First-principles data

- amorphous phase of In-Ga-Zn-O with 5:1:3 cation stoichiometry, O atom (neighbours Ga at 1.84 Å (which has 4 O), Zn at 1.94 Å (4 O), In at 2.08 Å (5 O); 3.46 Å from the defect) at an O vacancy (charge +2; the missing O was bonded to 3 In and 1 Zn; nearest metals Zn at 2.1 Å, In at 2.5 Å, In at 2.8 Å, In at 2.9 Å and Zn at 3.2 Å): r2SCAN meta-GGA (remark: such values missed their lab check; a learned potential made the glass; includes a lasting rearrangement of the glass) quadrupole coupling C_Q of ¹⁷O 3.35 MHz, field-gradient asymmetry η 0.11
- gaseous MnH(CO)3, name: tricarbonylhydridomanganese: ωB97M-V//ωB97X-D3(BJ) (remark: a ground state's spin is unsure) electronic energy of the singlet relative to the triplet 0.25 eV, electronic energy of the quintet relative to the triplet 0.36 eV
- amorphous InGaO_x (In/Ga = 1/5), O atom (neighbours Ga at 1.81 Å (which has 3 O), Ga at 1.89 Å (4 O), In at 2.12 Å (6 O); 3.2 Å from the defect) at an O vacancy (charge +1; the missing O was bonded to 3 Ga; nearest metals Ga at 1.8 Å, Ga at 2.2 Å, Ga at 2.4 Å, Ga at 3.4 Å and Ga at 3.5 Å): LAK on r2SCAN geometries (remark: a learned potential made the glass; this form is never the stable one in HSE06) net s spin on the atom (in its PAW sphere) 0.006 electrons, net p spin on the atom (in its PAW sphere) 0.078 electrons
- NH2/NH-terminated a-Si3N4 (4.3 NH2 nm⁻², 4.3 NH nm⁻²), Cl atom (bonded to Si) of intact adsorbed SiH2Cl2, coverage 0.86 per nm²: r2SCAN+rVV10 (remark: one small patch, and a learned potential made the glass; the surface is metastable, as it has a lower form) bond length Cl-Si 2.09 Å, height above the adsorbate-free surface's top heavy atom 1.4 Å
- hydroxylated wurtzite ZnO(0001), with 5.6 bridging OH per nm², Cl atom (bonded to Zn of the surface) of reacted AlMe2Cl (split into C2H6Al (on O) and Cl (on Zn)), coverage 0.92 per nm²: r2SCAN ΔSCF on r2SCAN+rVV10 geometries (remark: its lab check passed, but had no case like this; the slab has an unscreened polarization field; the slab's own field lowers the top's lines by roughly 0.2 eV against the substrate's; other products may be lower) core-level Cl 2p3/2 binding energy (from the vacuum level of the adsorbate-free surface, calibrated to one measured line) 201.56 eV
- bixbyite In2O3 in Ia-3, No. 206, indium–oxygen divacancy, charge 0, spin 1/2, on the In site with 6 O at a mean 2.19 Å, about C1 symmetry, nucleus: In with 6 O at 2.09 to 2.22 Å, 2.17 Å from the atom with the most spin: r2SCAN on HSE06 geometries (remark: this charge is never the stable one; the isotropic part lacks core polarization) isotropic ¹¹⁵In hyperfine coupling a -110 MHz, axial ¹¹⁵In hyperfine coupling b (A∥ = a + 2b) -3.17 MHz
- bare (110) face of tungsten, pentakis(dimethylamido)tantalum adsorbed on a full inhibitor layer of (dimethylamino)trimethylsilane (bound by SiMe3(NMe2) → SiC5H14N* + ½ H2; 2.0 per nm²), less one molecule per cell,, 1.48 nm² cell: transition-state theory on optB88-vdW//r2SCAN+rVV10 (remark: not checked against measurements; its electronic state is in doubt; with estimated vibrations) Arrhenius activation energy of molecular desorption (250 °C) 1.38 eV, log10 of the rate constant of molecular desorption in s⁻¹ (150 °C) 3.2, log10 of the rate constant of molecular desorption in s⁻¹ (250 °C) 6.4, log10 of the rate constant of molecular desorption in s⁻¹ (350 °C) 8.5
- amorphous InZnO_x (In/Zn = 1/5), O atom (neighbours Zn at 1.93 Å (which has 4 O), Zn at 1.96 Å (4 O), In at 2.12 Å (5 O); 2.46 Å from the defect) at interstitial H (charge -1; as H on metal; nearest metals Zn at 1.6 Å, Zn at 1.7 Å, Zn at 2.7 Å, Zn at 2.8 Å and In at 2.8 Å): r2SCAN meta-GGA (remark: such values missed their lab check; a learned potential made the glass; usually not the lowest form at this charge) quadrupole coupling C_Q of ¹⁷O 2.32 MHz, field-gradient asymmetry η 0.83